Computed values

formula  symmetry  method  result
Ba2AuGe  Cmcm, orthorhombic  r2SCAN  zz component of the Ge electric-field-gradient tensor in its principal axis system -12.3 ×10²¹ V/m²; quadrupole asymmetry parameter for germanium 0.63; magnitude of the Ge quadrupole coupling constant 58.5 MHz; highest nuclear quadrupole resonance frequency of germanium 9.43 MHz
Eu2PBr  R-3m, rhombohedral  r2SCAN+rVV10  zz component of the Br electric-field-gradient tensor in its principal axis system -2.08 ×10²¹ V/m²; quadrupole asymmetry parameter for bromine 0.00; magnitude of the Br quadrupole coupling constant 15.5 MHz; highest nuclear quadrupole resonance frequency of bromine 7.76 MHz